rev-vdW-DF2 predicts that CH2C* → CHC* + H* on C49 TiSi2(021) (Si-terminated, a < c < b setting) (remark: not checked against measurements) has a reaction energy at infinite separation of the adsorbed species of 0.01 eV.

RPBE//rev-vdW-DF2 gives the elementary step *WCl → *W + *Cl on the Si-terminated tetragonal WSi2(112) surface (remark: this method puts whole depositions too far uphill) a reaction energy at infinite separation of the adsorbed species of 0.99 eV.

optB88-vdW//r2SCAN+rVV10 gives the reaction O-H* + SiMe3(NMe2) → O-SiMe3* + HNMe2 (SiMe3(NMe2) = (dimethylamino)trimethylsilane) on amorphous SiO2 with 4.1 OH per nm² (1.45 nm² cell) (remark: not checked against measurements; one patch of a glass that a learned potential made; the slab has a lower form) a reaction energy from the separated reactants to the adsorbed products of -1.66 eV, a ΔE_rxn (separated reactants → separated products) of -0.97 eV, an overall reaction energy, separated reactants to separated products (annealed surface) of -1.09 eV and an energy required to desorb the gaseous product of 0.69 eV.

rev-vdW-DF2//r2SCAN+rVV10 gives the etch step *MoOCl2 + *Cl → MoOCl3(g) (the Mo is an adatom, and takes Cl from the terrace) on Mo(110) with its terrace covered by 5.4 Cl per nm² (1.12 nm² cell) (remark: not checked against measurements) a ΔE_reaction (product adsorbed, most stable form found) of -0.05 eV.

RPBE//rev-vdW-DF2 predicts that Ir(111): Ir(CH3NC(CH3)NCH2)(CO)2* -> Ir(CO)2* + CH3NC(CH3)NCH2* (remark: this method puts whole depositions too far uphill) has a reaction energy at infinite separation of the adsorbed species of -0.58 eV.

rev-vdW-DF2 predicts that the reaction MoO2Cl2* + H* → MoO2Cl* + HCl* on Mo/Si-terminated tetragonal MoSi2(110) (remark: this method puts whole depositions too far uphill) has a reaction energy at infinite separation of the adsorbed species of 1.24 eV.

ωB97M-V//r2SCAN+rVV10 gives the reaction OH* + EtOH → OEt* + H2O (EtOH = ethanol) on a-Ta2O5 slab with 4.7 surface OH per nm² (1.27 nm² cell) (remark: not checked against measurements; one patch of a glass that a learned potential made; the slab has a lower form) a reaction energy from the separated reactants to the adsorbed products of -0.97 eV, a ΔE_rxn (separated reactants → separated products) of -0.33 eV and an energy required to desorb the gaseous product of 0.65 eV.

optB88-vdW//r2SCAN+rVV10 gives the reaction [C6H5S]* + HfCl4 → Cl* + [C6H5S]HfCl3 at a full inhibitor layer of benzenethiol (bound by PhSH → C6H5S* + ½ H2; 5.4 per nm²) on clean Cu(111) (1.48 nm² cell) (remark: not checked against measurements) a reaction energy from the separated reactants to the adsorbed products of 0.20 eV and a ΔE_rxn (separated reactants → separated products) of 0.97 eV.

r2SCAN+rVV10//rev-vdW-DF2 predicts that the step in which adsorbed CHC(C)O and adsorbed O react to give adsorbed CC(C)O and adsorbed OH on Ru(10-15) (remark: not checked against measurements) has a reaction energy at infinite separation of the adsorbed species of 0.41 eV.

HSE06-D3(BJ)//r2SCAN+rVV10 with a CCSD(T) cluster correction gives the reaction MoF5* + H2 → MoHF4* + HF on a-Si3N4 (4.3 NH2/nm², 4.3 NH/nm²) after the reaction N-H* + MoF6 → N-MoF5* + HF (1.16 nm² cell) (remark: not checked against measurements; its edge-sharing tetrahedra may be unusually reactive; one patch of a glass that a learned potential made; the precursor's own reaction is doubtful; the slab has a lower form) a reaction energy from the separated reactants to the adsorbed products of 0.44 eV, a ΔE_rxn (separated reactants → separated products) of 1.05 eV and an energy required to desorb the gaseous product of 0.62 eV.

r2SCAN+rVV10//rev-vdW-DF2 gives the reaction AlCpCl* → Al(Cp)* + Cl* on Al/Co-terminated CoAl(110) (remark: this method puts whole depositions too far uphill; the slab's lower magnetic state isn't used) a reaction energy at infinite separation of the adsorbed species of 0.43 eV.

r2SCAN+rVV10//rev-vdW-DF2 gives the reaction Ni(tmeda)Cl2* + SiCl3* → Ni(tmeda)Cl* + SiCl4* on Si-terminated NiSi2(111) (tmeda: tetramethylethylenediamine) (remark: this method puts whole depositions too far uphill) a reaction energy at infinite separation of the adsorbed species of -0.43 eV.

RPBE//rev-vdW-DF2 gives the step in which adsorbed CH3CH2C(O)CCHCHCH and adsorbed O react to give adsorbed CH3CH2C(O)CCHCHC and adsorbed OH on Co(0001) (remark: not checked against measurements) a reaction energy at infinite separation of the adsorbed species of 0.18 eV.

r2SCAN+rVV10 predicts that the etch step *AlF3 + HF(g) → *AlF3-F + H (on 1 O) (HF splitting its H-F bond) on fluorinated α-Al2O3(0001), with 15.3 bridging F per nm² (1.37 nm² cell) (remark: not checked against measurements; a surface atom is also pulled from its site; the reacting atom has left the lattice) has a product energy relative to the separated reactants of 0.32 eV.

HSE06-D3(BJ)//r2SCAN+rVV10 with a CCSD(T) cluster correction gives the etch step (*Si)2(*SiH)GeH + H(g) → (*Si)(*SiH)GeH2 + *Si• (H• breaking the Ge-Si back bond, from the Ge side; Ge in place of the reacting Si atom) on Si(100)-(2×1), with one H on each dimer atom (1.18 nm² cell) (remark: not checked against measurements) a reaction energy relative to the separated reactants of -0.74 eV.

r2SCAN+rVV10 gives the etch step *WOF3 + *F → WOF4(g) (the W is an adatom, and takes F from the terrace) on W(110) with 8.0 F per nm² on its terrace (1.13 nm² cell) (remark: not checked against measurements) a reaction energy including product desorption of 3.94 eV, a ΔE to the adsorbed final state, prior to desorption of 0.87 eV and a ΔE_des of the gaseous product of 3.07 eV.

RPBE//rev-vdW-DF2 gives the reaction SiHN(C(CH3)(NCH3))(CH3)* → Me-amd* + SiH* on Si-terminated IrSi(011) (axes b < a < c) (Me-amd: N,N'-dimethylacetamidinate) (remark: not checked against measurements) a reaction energy at infinite separation of the adsorbed species of 0.16 eV.

r2SCAN+rVV10//rev-vdW-DF2 gives the reaction CH3C(CH3)CH3* → CH3C(CH2)CH3* + H* on Ru/Si-terminated CsCl-type RuSi(110) (remark: not checked against measurements) a reaction energy at infinite separation of the adsorbed species of -0.11 eV.

RPBE//rev-vdW-DF2 gives Al–ligand bond breaking on Al-terminated Al3Ti(110) (Al(CH3CH(CH2)CH3)(CH3)* → Al(CH3CH(CH2)CH3)* + CH3*) (remark: this method puts whole depositions too far uphill) a reaction energy at infinite separation of the adsorbed species of -0.04 eV.

RPBE//rev-vdW-DF2 predicts that the reaction between surface-bound ZnCl and H that leaves Zn and HCl adsorbed on the (111) plane of nickel (remark: this method puts whole depositions too far uphill) has a reaction energy at infinite separation of the adsorbed species of 1.67 eV.

HSE06-D3(BJ)//r2SCAN+rVV10 gives the reaction O-H* + Hf(MeCp)2Me(OMe) → O-Hf(MeCp)2(OMe)* + CH4 (Hf(MeCp)2Me(OMe) = methoxo(methyl)bis(methylcyclopentadienyl)hafnium) on hydroxylated m-ZrO2(-111) surface (4.5 bridging OH/nm²) (1.33 nm² cell) (remark: not checked against measurements; other bonds change too) a reaction energy from the separated reactants to the adsorbed products of -3.59 eV, a ΔE_rxn (separated reactants → separated products) of -3.36 eV and an energy required to desorb the gaseous product of 0.23 eV.

rev-vdW-DF2 predicts that the reaction AlH2Cl* → AlHCl* + H* on Al/Ir-terminated IrAl(110) (remark: this method puts whole depositions too far uphill; a bond is so stretched that an adsorbate may be little more than its pieces) has a reaction energy at infinite separation of the adsorbed species of -0.25 eV.

optB88-vdW//rev-vdW-DF2 gives the surface reaction CH2NH2_ads → CH2NH_ads + H_ads on HfN(100), Hf/N termination (remark: not checked against measurements; the program warned about an electronic state) a reaction energy at infinite separation of the adsorbed species of -0.21 eV.

PBE0-D3(BJ) on r2SCAN+rVV10 geometries gives the reaction B-N + H2 → B-H + H-N of one molecule with one B-N bond in amorphous sp²-bonded BN (at one 1.46 Å bond picked as typical, with the attacked B bonded to 3 N, and the leaving N to 3 B at angles of 119° and 129° to the bond) (remark: the same calculation in r2SCAN+rVV10 missed its lab check on reaction energies; the glass is a bond-switching model; the attacked bond doesn't fully break) a product-state energy with the free molecule plus empty glass as the zero of energy (negative = more stable) of 0.69 eV.

RPBE//rev-vdW-DF2 gives the surface reaction CH3NCH_ads → CH3NC_ads + H_ads on RhAl(110), Al/Rh termination (remark: not checked against measurements) a reaction energy at infinite separation of the adsorbed species of -0.34 eV.

optB88-vdW//rev-vdW-DF2 predicts that the reaction TaNCl4* → TaCl4* + N* on N-terminated ε-TaN(10-11) (remark: this method puts whole depositions too far uphill) has a reaction energy at infinite separation of the adsorbed species of -0.90 eV.

rev-vdW-DF2 predicts that CH3N(CH2)CH2CH2N(CH3)CH3* → CH3N(CH3)CH2CH2NCH3* + CH2* on Ni/Si-terminated NiSi(111) (remark: not checked against measurements) has a reaction energy at infinite separation of the adsorbed species of -0.89 eV.

optB88-vdW//rev-vdW-DF2 gives the dissociation of adsorbed Mo(NH2)F4 into adsorbed Mo(NH)F4 and H on Mo/N-terminated β-Mo2N(001) (remark: this method puts whole depositions too far uphill) a reaction energy at infinite separation of the adsorbed species of 0.03 eV.

optB88-vdW//r2SCAN+rVV10 predicts that the reaction MoO2Cl2 → MoO2Cl* + Cl* at a full inhibitor layer of bis(dimethylamino)dimethylsilane (bound by SiMe2(NMe2)2 → SiC6H17N2* + ½ H2; 1.2 per nm²) on clean Pt(111) (1.67 nm² cell) (remark: not checked against measurements) has a reaction energy from the separated reactants to the adsorbed products of -2.10 eV.

RPBE//r2SCAN+rVV10 predicts that the reaction O-H* + SiCl4 → O-SiCl3* + HCl (first ligand exchange) on hydroxylated m-HfO2(-111) (2.3 terminal OH nm⁻², 2.3 bridging OH nm⁻²) (1.31 nm² cell) (remark: not checked against measurements) has a ΔE_rxn from the separated reactants to the separated products of 0.02 eV, a product-complex energy relative to the separated reactants (products adsorbed, not yet desorbed) of -0.06 eV and an energy of desorption of the gaseous product of 0.07 eV.

r2SCAN+rVV10//rev-vdW-DF2 gives CH3CCHC(CH2)O(a) → CH3CCHCCH2(a) + O(a) on the Al-terminated (001) face of θ-CuAl2 (remark: not checked against measurements) a reaction energy at infinite separation of the adsorbed species of -1.30 eV.

RPBE//rev-vdW-DF2 gives the surface reaction AlH(CH3)F_ads → AlHF_ads + CH3_ads on Al3Ta(110), Al termination (remark: this method puts whole depositions too far uphill) a reaction energy at infinite separation of the adsorbed species of 0.75 eV.